Computed values

At the r2SCAN level, AgAs2Hf6 (space group P-62m) shows a free-carrier plasma frequency of 3.35 eV, a square root of the mean-square Fermi velocity of 3.65 ×10⁵ m/s, a ρλ of 16.8 ×10⁻¹⁶ Ω m², a minimum plasma frequency of 2.10 eV, a maximum plasma frequency of 4.99 eV and a product of bulk resistivity and mean free path (ρ_0λ) along the optimal axis of 7.57 ×10⁻¹⁶ Ω m².

According to r2SCAN+rVV10, C22H17N (space group C2) has an elastic tensor component C46 of 1.9 GPa.

At the HSE06 level, HfMn2O6Sn (space group R3) shows a computed energy gap of 3.6 eV.

According to r2SCAN, MgScZn3 (space group Cmcm) (remark: metallic, and in good metals electrons carry most of the heat) has a Pugh ratio (K/G) of 1.63, a longitudinal wave speed c_L of 5.10 km/s, a S-wave velocity V_S of 2.96 km/s, an average speed of sound of 3.28 km/s, a Debye characteristic temperature of 378 K and a glass limit of κ_lat of 0.91 W/(m K).

At the r2SCAN level, Ni4Rh5 (space group I4/mmm) shows a Fermi-level density of states of 1.00 per eV per atom.

At the r2SCAN level, La4MnSn8 (space group Pmm2) shows a La 5d partial density of states at the Fermi level per eV per La atom of 0.44, a La 4f partial density of states at the Fermi level per eV per La atom of 0.072, a Mn 3d partial density of states at the Fermi level per eV per Mn atom of 0.39, a Sn 5s partial density of states at the Fermi level per eV per Sn atom of 0.028 and a Sn 5p partial density of states at the Fermi level per eV per Sn atom of 0.29.

According to r2SCAN, GaNV2 (space group R3m) has a n(V 3d) per atom summed over filled states of 3.8, a vanadium 3d band centre (filled states only, Fermi level at zero) of -2.66 eV, a n(Ga 4s) per atom summed over filled states of 1.1, a gallium 4s band centre (filled states only, Fermi level at zero) of -6.96 eV, a n(Ga 4p) per atom summed over filled states of 2.3 and a gallium 4p band centre (filled states only, Fermi level at zero) of -3.91 eV.

At the r2SCAN with spin–orbit coupling level, K2Be2SnF8 (space group R-3m) shows a SOC-induced valence-band spin splitting of 0.00 meV, a k-linear spin-splitting coefficient of the valence band of 0.00 eV Å, a spin splitting of the conduction band of 0.00 meV and a linear spin-splitting coefficient of the conduction band of 0.00 eV Å.

According to r2SCAN, GdHOS (space group P2_1/m) has a mean atomic volume of 16 Å3/atom.

At the r2SCAN level, Al5BiCa5 (space group P-6m2) shows a DOS at E_F with SOC of 0.13 per eV per atom.

According to r2SCAN, HfLa2P4Zr (space group P2/m) has a compression modulus of 107 GPa.

At the r2SCAN level, InPd2Y2 (space group C2/c) shows a n(Y 4d) per atom summed over filled states of 1.9, an yttrium 4d band centre (filled states only, Fermi level at zero) of -2.26 eV, a n(Pd 4d) per atom summed over filled states of 9.3, a palladium 4d band centre (filled states only, Fermi level at zero) of -3.42 eV, a n(In 5s) per atom summed over filled states of 1.2 and an indium 5s band centre (filled states only, Fermi level at zero) of -6.08 eV.